First-principles data

MnCrTe2I in Pnma, no. 62 by r2SCAN+rVV10 => density 5.95 g/cm³, energy above competing phases 91 meV/atom, cohesive energy 3.23 eV/atom, states at Fermi level 0.20 per eV per atom
(SCl2F)(BF4) in Cm by r2SCAN+D4 => density 2.28 g/cm³